DFT results

[DFT (r2SCAN)] Bi4Ni4Zr3 in P-43m: cell volume per atom = 21.5 Å³ per atom
[DFT (r2SCAN)] Ti5Si in R32: cell volume per atom = 16.2 Å³ per atom
[DFT (r2SCAN)] Sc2B in P63/mmc: cell volume per atom = 17.3 Å³ per atom
[DFT (r2SCAN)] BTi3 in P21/m: cell volume per atom = 14.0 Å³ per atom
[r²SCAN+rVV10] Hf2NPSe in P-3m1: cell volume per atom = 18.9 Å³ per atom
[r²SCAN+U] LiNiO2 in C2/m: cell volume per atom = 8.4 Å³ per atom
[DFT (r2SCAN)] N3TiW in R3m: cell volume per atom = 9.9 Å³ per atom
[DFT (r2SCAN)] La3N4Zr in P-1: cell volume per atom = 16.5 Å³ per atom